Calculated properties

Formula, Space group, System, Theory, Remark, Result, measured
tetragonal ordered Ge0.25Si0.75, P-4m2, "In_Ge, substitution level 1/8", PET-MAD-S 1.6 (machine-learned potential), -, energy of substitution 1.03 eV, -
AlBN2, P3m1, "Si substituting for Al (site 1 of 2), under -2% of biaxial strain in the (0001) plane (on the ordered crystal's own axes), 1 in 8", GGA-PBEsol, -, computed largest Eg near the Fermi energy 2.976 eV; computed electronic gap between occupied and empty levels 0.000 eV, -
WMoO6, Pmc21, "sheet, 2 layers", HSE06@PBE, -, computed energy band gap 2.33 eV, -
tetragonal HfTaC2(110), P4/mmm, slab thickness = 4.5 Å, GGA-PBEsol, -, work function Φ 3.22 eV, -
monoclinic yttrium scandate (YScO3), P2_1/m, "(010) slab, slab thickness = 5.6 Å", HSE, -, computed energy band gap 4.17 eV, YScO3 (amorphous): band gap 6.0 eV (film)
hexagonal MoRu3, P6_3/mmc, -, r²SCAN, -, lattice parameter along the a axis 5.461 angstrom; lattice parameter c 4.328 angstrom, -
hexagonal ordered Hg0.5Zn0.5S(10-10), P6_3mc, slab thickness = 3.4 Å, r²SCAN, -, "computed direct gap Eg,dir 1.685 eV", -
monoclinic K4AgAuP2, C2/m, -, GGA-PBEsol, doubtful, directionally averaged hole effective mass (harmonic mean) 1.617 m₀, -
orthorhombic manganese selenate (MnSeO4), Cmcm, -, LDA+U, -, maximum local spin moment 4.510 μB, "ordered moment 4.76 μB (α, NiSO4 type, for Mn, 5 K, neutron diffraction)"
monoclinic PtNiGe2(010), P2_1/m, slab thickness = 7.2 Å, GGA-PBEsol, -, work function Φ 4.76 eV, -
orthorhombic Hf2TiN3, Immm, "Ta_Hf, 10% Ta doping", GGA-PBEsol, -, electronic density of states near the Fermi level (within about 0.4 eV) 0.388 states/eV per atom, -
rhombohedral MnNiTi2O6, R3, -, GGA-PBEsol, not the ground state, density 4.992 g cm⁻³; average nearest-neighbor distance ⟨dNN⟩ 1.914 angstrom; lattice parameter along the a axis 5.042 angstrom; lattice parameter c 13.84 angstrom; average distance from Ni to its 6 nearest neighbors 2.053 angstrom; average distance from Mn to its 6 nearest neighbors 2.115 angstrom, -
orthorhombic RuNiSi2(010), Pmn2_1, slab thickness = 5.5 Å, GGA-PBE, -, computed energy band gap 0.00 eV, -
Sc2GaN3, -, "(10-10) film, about 8 Å thick ({211} on the underlying cubic axes)", GGA-PBEsol, -, electron affinity 3.45 eV, -
B1 lead telluride(001), -, slab thickness = 16.1 Å, GGA-PBEsol, -, surface energy γ 0.24 J m⁻², -
orthorhombic ordered Sn0.125Si0.375Ge0.5, Pmm2, "neutral V_Ge (next to 4 Si), 32-site supercell", GGA-PBEsol, -, mean radial displacement of the defect's first coordination shell (positive outward) -0.461 angstrom; greatest distance moved by any host atom 0.495 angstrom, -